DFT results

[RPBE on rescaled rev-vdW-DF2 geometries] layer of N atoms adsorbed on the (10-12) surface of NbSi2 terminated by Si, 4.9 N/nm² (remark: the same calculation in rev-vdW-DF2 missed its lab check on pure metals): mean adsorption energy per adsorbed N atom with respect to gaseous NH3 minus 3/2 H2, negative = exothermic = 0.20 eV